DFT results

Mg5GaSn [P4/mmm], Ga-site Hg, 1 in 8 by r2SCAN+SOC => energy of substitution -0.41 eV
beta-FeSi2, Si-site S (site 2 of 2), 1 in 16 by GGA-PBEsol => energy of substitution 1.74 eV
ordered Si0.5Ge0.5 [P-6m2], Ge-site Sn (site 1 of 3), 1 in 24 by optB88-vdW (remark: doubtful: it includes the strain energy of another functional's geometry) => energy of substitution 0.45 eV
Ni5Al3 [Cmmm], Al-site Fe (next to 4 Al and 8 Ni), 1 in 12 by PET-OMat-S (machine-learned potential) => energy of substitution 1.53 eV
ZnIn2VO6 [P1], Se substituting for O (site 3 of 6), 1 in 18 by GGA-PBEsol => energy of substitution 3.16 eV
TlMo2O2Cl7 [P-1], Sb substituting for Mo (5-fold site), 1 in 8 by r²SCAN (remark: doubtful: it includes the strain energy of another functional's geometry) => energy of substitution 3.92 eV
Zr4Co7Ge6 [Im-3m], Co-site Al (6-fold site), 1 in 14 by r²SCAN => energy of substitution 1.49 eV
Ca2Mg3Ir [P6_3/mmc], Ca-site Zr, 1 in 12 by r2SCAN+D3(BJ)-ATM+SOC (remark: doubtful: it includes the strain energy of another functional's geometry) => energy of substitution 0.21 eV
Fe5Co3B4 [Cm], Fe-site Mn (site 4 of 5), 1 in 15 by GGA-PBEsol => energy of substitution -0.07 eV
Cu2HgSiSe2Te2 [C2], As substituting for Se, 1 in 8 by r2SCAN+SOC (remark: doubtful: it includes the strain energy of another functional's geometry) => energy of substitution 0.81 eV
Bi2Te3-type In2Te3 [R-3m], In-site Sc, 1 in 14 by SevenNet-0 (machine-learned potential) (remark: doubtful: it includes the strain energy of another functional's geometry) => energy of substitution -2.42 eV
KHBr2 [I4/mcm], Br-site Se, 1 in 16 by HSE => energy of substitution 2.19 eV
Na2PbCdCl6 [R3], Na-site Mg (site 1 of 2), 1 in 8 by r2SCAN+SOC (remark: doubtful: it includes the strain energy of another functional's geometry) => energy of substitution 1.11 eV
La2Au3AgAl4 [C222], Al-site Sn (site 2 of 3), 1 in 12 by HSE => energy of substitution 0.32 eV
tetragonal CuRh2O4, O-site S, 1 in 16 by HSE (remark: doubtful: it includes the strain energy of another functional's geometry) => energy of substitution 0.90 eV
Ti2Sn [P6_3/mmc], Ti-site Pb (11-fold site), 1 in 24 by HSE => energy of substitution 3.24 eV
KB6 [Pm-3m], B-site S, 1 in 24 by GGA-PBEsol => energy of substitution -1.35 eV
Cr23C6 [Fm-3m], Cd substituting for Cr (4-fold site), 1 in 23 by LDA (remark: doubtful: it includes the strain energy of another functional's geometry) => energy of substitution 1.76 eV
Hf3ZrCN2 [R3m], N-site Cl (next to 6 Hf), 1 in 8 by MACE-MPA-0 (machine-learned potential) => energy of substitution 3.53 eV
Sr2Pt4Ga3Sn [P-4m2], Cd substituting for Sn, 1 in 4 by r²SCAN => energy of substitution 0.50 eV
In2GaAl3P6 [Pm], In-site Sn (site 2 of 2), 1 in 4 by rev-vdW-DF2 (remark: doubtful: it includes the strain energy of another functional's geometry) => energy of substitution 1.08 eV
Ti3Al2 [R-3m], Ti-site Ta (next to 6 Al and 8 Ti), 1 in 21 by r2SCAN+rVV10 => energy of substitution 0.48 eV
HfSnTe4 [Cmc21], Se substituting for Te (site 4 of 4), 1 in 24 by PET-OMAD-S (machine-learned potential) (remark: doubtful: it includes the strain energy of another functional's geometry) => energy of substitution -0.42 eV
HfRu2FeC [P2/m], Hf-site Nb, 1 in 6 by GGA-PBEsol => energy of substitution 1.11 eV